Ta4Rh5Zn (P4/mmm)
functional: r²SCAN
tantalum 5d occupation number per atom: 3.9
tantalum 5d band centre (filled states only, Fermi level at zero): -2.74 eV
rhodium 4d occupation number per atom: 8.3
rhodium 4d band centre (filled states only, Fermi level at zero): -3.06 eV
zinc 3d occupation number per atom: 10
zinc 3d band centre (filled states only, Fermi level at zero): -7.08 eV

Lu3Ru (Pnma)
functional: r²SCAN
lutetium 5d occupation number per atom: 2.0
lutetium 5d band centre (filled states only, Fermi level at zero): -1.89 eV
lutetium 4f occupation number per atom: 14
lutetium 4f band centre (filled states only, Fermi level at zero): -4.92 eV
ruthenium 4d occupation number per atom: 7.6
ruthenium 4d band centre (filled states only, Fermi level at zero): -2.22 eV

Ca6Mg5Ag (Cmmm)
functional: r²SCAN
silver 4d occupation number per atom: 9.9
silver 4d band centre (filled states only, Fermi level at zero): -4.68 eV

gallium(III) telluride (P21/c)
functional: r2SCAN+rVV10
gallium 4s occupation number per atom: 1.2
normalized first moment of the occupied Ga 4s projected density of states about the VBM: -6.99 eV
gallium 4p occupation number per atom: 1.9
tellurium 5s occupation number per atom: 1.7
normalized first moment of the occupied Te 5s projected density of states about the VBM: -10.90 eV
tellurium 5p occupation number per atom: 4.2

Sc3Cu4Ga4 (Immm)
functional: r²SCAN
gallium 4p occupation number per atom: 2.8
gallium 4p band centre (filled states only, Fermi level at zero): -2.51 eV

CsFePaN3 (P21/m)
functional: r²SCAN
protactinium 5f occupation number per atom: 1.6
normalized first moment of the occupied Pa 5f projected density of states about the VBM: -1.88 eV
nitrogen 2p occupation number per atom: 4.0
normalized first moment of the occupied N 2p projected density of states about the VBM: -3.00 eV

RhPdSn (Pnma)
functional: r²SCAN
tin 5p occupation number per atom: 2.5
tin 5p band centre (filled states only, Fermi level at zero): -4.11 eV

Nb4NiRu5 (C2/m)
functional: r²SCAN
niobium 4d occupation number per atom: 4.1
niobium 4d band centre (filled states only, Fermi level at zero): -3.28 eV
nickel 3d occupation number per atom: 8.8
nickel 3d band centre (filled states only, Fermi level at zero): -2.25 eV
ruthenium 4d occupation number per atom: 7.3
ruthenium 4d band centre (filled states only, Fermi level at zero): -3.06 eV

CsCu2ICl2 (P21/m)
functional: r2SCAN+rVV10
cesium 5p occupation number per atom: 6.0
normalized first moment of the occupied Cs 5p projected density of states about the VBM: -8.07 eV
copper 3d occupation number per atom: 9.8
normalized first moment of the occupied Cu 3d projected density of states about the VBM: -1.21 eV
iodine 5p occupation number per atom: 5.4
normalized first moment of the occupied I 5p projected density of states about the VBM: -3.43 eV

Sr3Cu2Cd2As4 (P-3m1)
functional: r²SCAN
arsenic 4p occupation number per atom: 4.7
normalized first moment of the occupied As 4p projected density of states about the VBM: -2.88 eV

C7H5N3OS (P21/c)
functional: r2SCAN+rVV10
nitrogen 2p occupation number per atom: 3.4
normalized first moment of the occupied N 2p projected density of states about the VBM: -5.06 eV
sulfur 3p occupation number per atom: 4.3
normalized first moment of the occupied S 3p projected density of states about the VBM: -1.37 eV

C5H6N2S (C2/c)
functional: r2SCAN+rVV10
sulfur 3p occupation number per atom: 4.4
normalized first moment of the occupied S 3p projected density of states about the VBM: -1.35 eV